DFT results

We ran r²SCAN on an O atom (bonded to 2 Ga and 1 Zn; 2.85 Å from the defect) at an O vacancy (charge +2; the missing O was bonded to 1 Ga and 2 Zn; nearest metals Ga at 2.0 Å, Ga at 3.0 Å, Zn at 3.0 Å, Zn at 3.0 Å and Ga at 3.1 Å) in a-InGaZnO4 (cooling rate 270 K/ps) (remark: such values missed their lab check; a learned potential made the glass; includes a lasting rearrangement of the glass) and found that its ¹⁷O quadrupole coupling constant (C_Q) is 5.20 MHz and its electric field gradient asymmetry parameter is 0.53.